DFT results

PBE predicts that substitutional Te on the Sb site (Te<sub>Sb</sub>) in BaCdSbF in P4/nmm, no. 129 (doped with 12.5% tellurium) has a calculated maximum gap around the Fermi energy of 0.265 eV and a calculated HOMO-LUMO energy gap ΔE<sub>HL</sub> of 0.000 eV.